DFT results

According to BEEF-vdW (Quantum ESPRESSO), oxygen on Re(0001) at +1.5% strain has an O adsorption energy at 1/4 ML coverage of -3.67 eV, a differential O adsorption energy from 1/4 to 1/2 ML of -3.61 eV, an incremental adsorption energy of O from 1/2 to 1 ML coverage of -3.26 eV and a work function at 1/4 ML relative to the clean surface of 0.17 eV. At the PET-MAD (a learned potential) level, oxygen on a monolayer of Al on Zr on Al(111) at +10.5% strain shows an O adsorption energy at 1/4 ML coverage of -5.62 eV, a differential O adsorption energy from 1/4 to 1/2 ML of -5.81 eV, an incremental adsorption energy of O from 1/2 to 1 ML coverage of -6.27 eV and a perpendicular O vibrational frequency at 1/4 ML of 267 cm-1. According to r2SCAN (VASP, free layers: 3, layers: 6), the O/Ru(0001) system at an applied strain of +9% has an O adsorption energy at 1/4 ML coverage of -3.63 eV and a perpendicular O vibrational frequency at 1/4 ML of 374 cm-1. At the r2SCAN (our DFT code) level, O adsorbed on monolayer Rh on Os(0001) shows an O adsorption energy at 1/4 ML coverage of -1.98 eV, a differential O adsorption energy from 1/4 to 1/2 ML of -1.48 eV, an incremental adsorption energy of O from 1/2 to 1 ML coverage of -0.542 eV, a work function at 1/4 ML relative to the clean surface of 0.59 eV and a perpendicular O vibrational frequency at 1/4 ML of 440 cm-1. At the r2SCAN (VASP, free layers: 2, layers: 4) level, the O/Fe(110) system at an applied strain of -3.5% shows an O adsorption energy at 1/4 ML coverage of -3.62 eV, a differential O adsorption energy from 1/4 to 1/2 ML of -1.96 eV, an incremental adsorption energy of O from 1/2 to 1 ML coverage of -1.18 eV and a perpendicular O vibrational frequency at 1/4 ML of 476 cm-1. According to r2SCAN (VASP), the vanadium (110) surface with adsorbed O atoms has an O adsorption energy at 1/4 ML coverage of -5.54 eV, a differential O adsorption energy from 1/4 to 1/2 ML of -4.82 eV, an incremental adsorption energy of O from 1/2 to 1 ML coverage of -3.77 eV and a perpendicular O vibrational frequency at 1/4 ML of 522 cm-1. According to the mean of r2SCAN and BEEF-vdW, the O/Al(111) system at an applied strain of -2% has an O adsorption energy at 1/4 ML coverage of -4.39 eV, a differential O adsorption energy from 1/4 to 1/2 ML of -4.59 eV, a work function at 1/4 ML relative to the clean surface of -0.098 eV, a perpendicular O vibrational frequency at 1/4 ML of 403 cm-1 and a swap energy of the two topmost layers of the oxygen-covered surface of 0.00 eV/atom. According to r2SCAN (VASP), the titanium (0001) surface with adsorbed O atoms has an O adsorption energy at 1/4 ML coverage of -6.36 eV and a work function at 1/4 ML relative to the clean surface of -0.18 eV. At the r2SCAN (VASP) level, an O adlayer on a monolayer Ir film atop Pd on Cu(111) under an imposed strain of +4.2% shows an O adsorption energy at 1/4 ML coverage of -2.05 eV, a differential O adsorption energy from 1/4 to 1/2 ML of -1.32 eV, a work function at 1/4 ML relative to the clean surface of 0.24 eV and a perpendicular O vibrational frequency at 1/4 ML of 580 cm-1. At the RPA (GPAW) level, the O/Ag(111) system at an applied strain of +0.7% shows an O adsorption energy at 1/4 ML coverage of -0.306 eV. At the r2SCAN (VASP) level, oxygen on a monolayer of Re on Pt(111) shows an O adsorption energy at 1/4 ML coverage of -3.65 eV and a differential O adsorption energy from 1/4 to 1/2 ML of -3.44 eV. At the PET-MAD (a learned potential) level, O/V/Co/V(110) at -4.9% strain shows an O adsorption energy at 1/4 ML coverage of -5.98 eV, a differential O adsorption energy from 1/4 to 1/2 ML of -5.51 eV, an incremental adsorption energy of O from 1/2 to 1 ML coverage of -4.03 eV and a perpendicular O vibrational frequency at 1/4 ML of 521 cm-1. According to r2SCAN (VASP, four layers), O adsorbed on monolayer W on Mo(110) has an O adsorption energy at 1/4 ML coverage of -4.26 eV, a work function at 1/4 ML relative to the clean surface of -0.15 eV and a perpendicular O vibrational frequency at 1/4 ML of 518 cm-1. At the r2SCAN (VASP, four layers) level, O/Os/Ru/Os(0001) at -1.3% strain shows an O adsorption energy at 1/4 ML coverage of -2.64 eV, a differential O adsorption energy from 1/4 to 1/2 ML of -2.19 eV, an incremental adsorption energy of O from 1/2 to 1 ML coverage of -1.49 eV and a work function at 1/4 ML relative to the clean surface of -0.02 eV. At the the mean of r2SCAN and BEEF-vdW level, oxygen on a monolayer of Ru on Ir(111) at +7% strain shows an O adsorption energy at 1/4 ML coverage of -3.33 eV, a differential O adsorption energy from 1/4 to 1/2 ML of -2.57 eV, a work function at 1/4 ML relative to the clean surface of 0.26 eV, a perpendicular O vibrational frequency at 1/4 ML of 415 cm-1 and a swap energy of the two topmost layers of the oxygen-covered surface of 0.19 eV/atom. According to the mean of r2SCAN and BEEF-vdW, oxygen on Cu(111) at +5.58% strain has an O adsorption energy at 1/4 ML coverage of -1.81 eV, a differential O adsorption energy from 1/4 to 1/2 ML of -0.704 eV, an incremental adsorption energy of O from 1/2 to 1 ML coverage of 0.705 eV, a work function at 1/4 ML relative to the clean surface of 1 eV and a swap energy of the two topmost layers of the oxygen-covered surface of 0.00 eV/atom. According to HSE06 (our DFT code), the zirconium (0001) surface with adsorbed O atoms has an O adsorption energy at 1/4 ML coverage of -6.21 eV, a differential O adsorption energy from 1/4 to 1/2 ML of -6.09 eV and an incremental adsorption energy of O from 1/2 to 1 ML coverage of -5.42 eV. According to PET-MAD (a learned potential), oxygen on a monolayer of Pt on Os on Au(111) has an O adsorption energy at 1/4 ML coverage of -2.58 eV, a differential O adsorption energy from 1/4 to 1/2 ML of -1.76 eV, an incremental adsorption energy of O from 1/2 to 1 ML coverage of -0.916 eV and a perpendicular O vibrational frequency at 1/4 ML of 357 cm-1. According to the mean of r2SCAN and BEEF-vdW, the O/Cr(110) system at an applied strain of +1% (remark: unreliable for Cr and the heavier lanthanides) has an O adsorption energy at 1/4 ML coverage of -4.56 eV, a differential O adsorption energy from 1/4 to 1/2 ML of -3.84 eV, an incremental adsorption energy of O from 1/2 to 1 ML coverage of -2.90 eV, a work function at 1/4 ML relative to the clean surface of 0.065 eV, a perpendicular O vibrational frequency at 1/4 ML of 517 cm-1 and a swap energy of the two topmost layers of the oxygen-covered surface of 0.00 eV/atom. At the PET-MAD (a learned potential) level, O adsorbed on monolayer Rh on Re(0001) shows an O adsorption energy at 1/4 ML coverage of -2.68 eV, a differential O adsorption energy from 1/4 to 1/2 ML of -2.13 eV, an incremental adsorption energy of O from 1/2 to 1 ML coverage of -1.08 eV and a perpendicular O vibrational frequency at 1/4 ML of 441 cm-1. At the PET-MAD (a learned potential) level, an O adlayer on a monolayer Mg film atop Ir on Pt(111) under an imposed strain of +8.2% shows an O adsorption energy at 1/4 ML coverage of -5.27 eV, a differential O adsorption energy from 1/4 to 1/2 ML of -4.92 eV, an incremental adsorption energy of O from 1/2 to 1 ML coverage of -3.84 eV and a perpendicular O vibrational frequency at 1/4 ML of 391 cm-1. According to r2SCAN (VASP), the molybdenum (110) surface with adsorbed O atoms has an O adsorption energy at 1/4 ML coverage of -4.31 eV, a differential O adsorption energy from 1/4 to 1/2 ML of -4.13 eV, an incremental adsorption energy of O from 1/2 to 1 ML coverage of -3.51 eV and a perpendicular O vibrational frequency at 1/4 ML of 491 cm-1. At the PET-MAD (a learned potential) level, O/Zn_2ML/Re(0001) (+3% strain) shows an O adsorption energy at 1/4 ML coverage of -3.51 eV, a differential O adsorption energy from 1/4 to 1/2 ML of -3.53 eV, an incremental adsorption energy of O from 1/2 to 1 ML coverage of -1.34 eV and a perpendicular O vibrational frequency at 1/4 ML of 207 cm-1. At the PET-MAD (a learned potential) level, O adsorbed on monolayer Cu on Ir(111) shows an O adsorption energy at 1/4 ML coverage of -3.01 eV, a differential O adsorption energy from 1/4 to 1/2 ML of -1.98 eV, an incremental adsorption energy of O from 1/2 to 1 ML coverage of -0.57 eV and a perpendicular O vibrational frequency at 1/4 ML of 414 cm-1. According to BEEF-vdW (Quantum ESPRESSO), an O adlayer on a monolayer Pt film atop Ir on Re(0001) under an imposed strain of +3.5% has an O adsorption energy at 1/4 ML coverage of -0.994 eV, a differential O adsorption energy from 1/4 to 1/2 ML of -0.513 eV, an incremental adsorption energy of O from 1/2 to 1 ML coverage of 0.354 eV and a perpendicular O vibrational frequency at 1/4 ML of 398 cm-1. At the PET-MAD (a learned potential) level, O/Pt(1 ML)/Au(111) (ε = -2%) shows an O adsorption energy at 1/4 ML coverage of -2.36 eV, a differential O adsorption energy from 1/4 to 1/2 ML of -1.56 eV, an incremental adsorption energy of O from 1/2 to 1 ML coverage of -0.271 eV and a perpendicular O vibrational frequency at 1/4 ML of 398 cm-1. According to PET-MAD (a learned potential), oxygen on a monolayer of Mg on Cd on Mg(0001) at +0.8% strain has an O adsorption energy at 1/4 ML coverage of -5.42 eV, a differential O adsorption energy from 1/4 to 1/2 ML of -5.66 eV, an incremental adsorption energy of O from 1/2 to 1 ML coverage of -5.93 eV and a perpendicular O vibrational frequency at 1/4 ML of 151 cm-1. According to PET-MAD (a learned potential), O/V/Cu/V(110) at -4.95% strain has an O adsorption energy at 1/4 ML coverage of -6.30 eV, a differential O adsorption energy from 1/4 to 1/2 ML of -5.48 eV, an incremental adsorption energy of O from 1/2 to 1 ML coverage of -3.85 eV and a perpendicular O vibrational frequency at 1/4 ML of 496 cm-1. According to PET-MAD (a learned potential), O adsorbed on monolayer Zn on Ag(111) has an O adsorption energy at 1/4 ML coverage of -3.77 eV, a differential O adsorption energy from 1/4 to 1/2 ML of -3.74 eV, an incremental adsorption energy of O from 1/2 to 1 ML coverage of -2.01 eV and a perpendicular O vibrational frequency at 1/4 ML of 246 cm-1. At the PET-MAD (a learned potential) level, O/V(1 ML)/Rh(111) (ε = +1.5%) shows an O adsorption energy at 1/4 ML coverage of -6.58 eV, a differential O adsorption energy from 1/4 to 1/2 ML of -6.17 eV, an incremental adsorption energy of O from 1/2 to 1 ML coverage of -5.28 eV and a perpendicular O vibrational frequency at 1/4 ML of 521 cm-1. At the PET-MAD (a learned potential) level, O/Al(1 ML)/Re(0001) (ε = +6.5%) shows an O adsorption energy at 1/4 ML coverage of -5.58 eV, a differential O adsorption energy from 1/4 to 1/2 ML of -5.42 eV, an incremental adsorption energy of O from 1/2 to 1 ML coverage of -6.18 eV and a perpendicular O vibrational frequency at 1/4 ML of 281 cm-1. At the PET-MAD (a learned potential) level, the O/Ir(111) system at an applied strain of -2.5% shows an O adsorption energy at 1/4 ML coverage of -2.67 eV, a differential O adsorption energy from 1/4 to 1/2 ML of -2.24 eV, an incremental adsorption energy of O from 1/2 to 1 ML coverage of -0.782 eV and a perpendicular O vibrational frequency at 1/4 ML of 526 cm-1.